When In₄Ga₂P₃As₃ [Pmm2, no. 25] is calculated with PET-MAD-S 1.6 (machine-learned potential), the E_f is -0.39 eV/atom.
We ran HSE06 on In₂STe₂ [I4₁md, no. 109] and found that its theoretical band gap E_g is 1.86 eV.
When CaIrGaSi [R3m, no. 160] is calculated with PBEsol, the electrical resistivity at 300 K is 22.2 μΩ-cm.
When NaAuH2 [R-3m] is calculated with HSE06, the lattice parameter along the a axis is 3.730 Å, the unit-cell edge length c is 15.11 Å, the density is 6.073 g/cm3 and the mean nearest-neighbour (NN) spacing is 1.812 Å.
We ran LDA on Rb₂LiAgThO₄ [Cm, no. 8] and found that its harmonic mean of the directional hole effective masses is 2.529 m_e.
When SiGe [I212121] is calculated with r2SCAN, the V/N is 21.3 Å^3/atom.
We ran vdW-DF-C09 on NaIBr6 [R-3] and found that its shear modulus (VRH average) is 9.91 GPa, its Hill Young's modulus E_H is 26.29 GPa, its C11 is 44.12 GPa, its C12 is 20.08 GPa and its C13 is 17.16 GPa.
When TiIr2Al [Fm-3m] (on the lattice of TiCo2Al) is calculated with PET-OMat-S (machine-learned potential) (remark: without LO-TO splitting), the ω_max(Γ) is 405 cm^-1.